Q: What does r2SCAN give for a Ga atom (bonded to 5 O; 3.86 Å from the defect) at an O vacancy (charge 0; the missing O was bonded to 1 Ga and 2 Zn; nearest metals Zn at 1.4 Å, Zn at 1.6 Å, Ga at 1.6 Å, Zn at 3.5 Å and Ga at 3.6 Å) in a-InGaZnO4 (low density, 5.24 g/cc) (remark: not checked against measurements; a learned potential made the glass; with the core hole its sign may differ)?
A: The Ga 1s binding energy shift without final-state effects, relative to the Ga average in the defect-free film is -0.02 eV and the ΔEB(Ga 1s, initial state) with respect to the same site in the defect-free cell is 0.00 eV.